{"formula": "monoclinic hafnium dioxide", "sg": "P21/c", "case": "defect pair of Ca substituting for Hf and Nb substituting for Hf", "xc": "r2SCAN", "remark": "the host may rearrange around Ca_Hf–Nb_Hf(+1); the host may rearrange around Ca_Hf(0)", "pairing energy (positive means attraction) for Ca_Hf[0] + Nb_Hf[1+] → (Ca_Hf-Nb_Hf)[1+] [eV]": 0.13}